| Crystal | Space group | Functional | Volume [Å³/atom] |
|---|---|---|---|
| Ba3FeRuO8 | R3m | PBEsol | 15.6 |
| Al$_{2}$Si$_{2}$O$_{7}$ | P2$_{1}$/c | HSE06 | 10.4 |